Calculated properties

[PBE] PtGe₂, (100) film, thickness ≈ 12 Å: a-axis length = 2.991 Å, b-axis lattice constant = 6.267 Å, mean nearest-neighbour distance = 2.483 Å, geometric thickness (center to center of the outermost atoms) = 10.74 Å